r²SCAN+rVV10 predicts that YBiTiO₆ in P312 has a calculated density of 6.26 g/cm³ and an atomization energy per atom of 5.79 eV/atom.

DFT-r2SCAN gives Th₃Os₄Si₄ in I-43m a V/N of 19.3 Å³/atom.

DFT-r2SCAN predicts that MgTi₄C₃N₂ in R-3m has a ΔE_f of -1.20 eV/atom.

DFT-HSE06 predicts that Rb₂NaYH₆ in Fm-3m has a calculated smallest valence-to-conduction band separation at the same k-point of 4.14 eV and a calculated band gap with SOC of 3.84 eV.

DFT-r2SCAN gives Th₅N₆F₂ in R-3m a magnetic moment per atom of 0.00 μB/atom.

r²SCANh predicts that LiSiSe2 in P-1 has a magnetic moment per atom of 0.00 μB/atom.

DFT-r2SCAN gives Fe₈Ga in P-3m1 a highest magnetic moment on any atom of 2.81 Bohr magnetons, a J_s of 2.23 T, an absolute value of the spin polarization at E_F of 23 % and a lowest energy among non-FM spin configurations, referenced to FM of 52 meV per magnetic atom.

r²SCAN+U predicts that Mn₂Sc₃AlO₈ in P2₁3 has a highest magnetic moment on any atom of 4.15 Bohr magnetons, a J_s of 0.00 T and a lowest energy among non-FM spin configurations, referenced to FM of -34 meV per magnetic atom.

DFT-HSE06 predicts that ZnI₂ in P-3m1 has a calculated E_gap of 2.87 eV. When ZnI2 (I41/acd) is measured, the band gap is 4.75 eV.

DFT-r2SCAN predicts that NdMnGe in P4/nmm has a V/N of 21.7 Å³/atom.

DFT-r2SCAN predicts that Nb₁₄IrAl₆C₇ in P6₃/m has a magnetic moment per atom of 0.00 μB/atom.

DFT-r2SCAN predicts that a Hᵢ center in Zn₁₉Hf₃Zr₁₆NbN₄₀ in Cm has a binding energy of a single interstitial H atom of 2.15 eV.

DFT-r2SCAN gives LiTa(BO₃)₂ in R-3 a B_0 of 70 GPa.

r²SCAN+rVV10 predicts that Rb2Li2HfTe4 in C222 has a shear modulus of 9 GPa and a Young's modulus of 23 GPa.

DFT-r2SCAN predicts that LaAg₂AlS₄ in I222 has a ΔE_f of -1.23 eV/atom.

RPBE gives the (010) surface of Y2Ni2In in Cmmm (remark: on the Y side of (010), next to Ni and Y) an E_a(N₂(g) dissociative adsorption, RPBE) of 0.46 eV, a DFT-RPBE N₂ dissociation barrier relative to the adsorbed molecule of 1.25 eV, a RPBE transition-state energy for N₂ dissociation of 0.46 eV and a RPBE dissociative adsorption energy of N₂ (adjacent fragments) of -1.46 eV.

rev-vdW-DF2 predicts that Ge2As2Te5 in P-3m1 has a magnetic moment per atom of 0.00 μB/atom.

DFT-r2SCAN gives an Oᵢ center in NbGa₂ in Cmmm (remark: in a cell of 24 atoms) a binding energy of a single interstitial O atom of 1.01 eV and an effective volume of one added oxygen atom of 11.5 Å3.

r²SCAN+rVV10 predicts that Ni₂SnSe₂ in I4/mmm has a shear modulus of 24 GPa and a Young's modulus of 63 GPa.

DFT-r2SCAN predicts that the Ti₄CoBe₃(12-38) surface in R-3m has an electron work function of 3.74 eV.

DFT-r2SCAN gives AgCo₂O₄ in Fd-3m a ΔE_f of -0.96 eV/atom.

r²SCAN+rVV10 gives Au8RuSb7F48 in P-1 (remark: the magnetic order is undecided) a magnetic moment per atom of 0.05 μB/atom.

DFT-r2SCAN predicts that the (001) surface of SrZrN2 in P4/nmm has a surface formation energy of 0.93 J m⁻².

a search for surface states (r²SCAN+rVV10) gives ZnBe₃Se₄ in Amm2 (face: (1 2 4)) a calculated total extent of surface states into the band gap of 0.25 eV, a calculated band gap narrowing due to occupied surface states of 0.00 eV and a calculated intrusion of empty surface bands into the bulk gap of 0.25 eV.

DFT-r2SCAN gives TaGeSi in P4/nmm a ΔE_f of -0.29 eV/atom.

DFT-r2SCAN predicts that Nb5Rh5GaGe4 in I-4 has a V/N of 17.5 Å³/atom.

G₀W₀@r²SCAN gives Tl₄In₃AlS₈ in Cc (start: r²SCAN) a minimum direct band gap E_g (G0W0 on r2SCAN) of 3.00 eV and a G₀W₀/r²SCAN gap difference E_g(direct) − E_g(fundamental) of 0.00 eV.

DFT-r2SCAN predicts that UHf₃C₄ in Cmmm has a shear modulus of 160 GPa and a Young's modulus of 390 GPa.

DFT-r2SCAN gives Mg5Tl2In12Si5As4P20 in I-42m a B_0 of 67 GPa.

DFT-r2SCAN predicts that ZrSn₂ in Cmcm has a calculated density of 7.85 g/cm³, an energy above the convex hull of competing phases of 19 meV per atom and a total density of states (TDOS) at E_F of 0.28 per eV per atom.

DFT-r2SCAN gives Ca₃PdN in Pm-3m a ΔE_f of -0.75 eV/atom.

DFT-r2SCAN gives the Hg₄Se₃S(001) surface in I-42m (remark: on the second side of (001), next to Hg and S) a kinetic barrier to dissociative adsorption of H₂ gas with the r2SCAN meta-GGA of 1.28 eV, a DFT-r2SCAN transition-state energy for bond cleavage in H₂ of 1.28 eV and a dissociative chemisorption energy of H₂ with fragments on neighbouring sites at the r²SCAN level of 0.49 eV.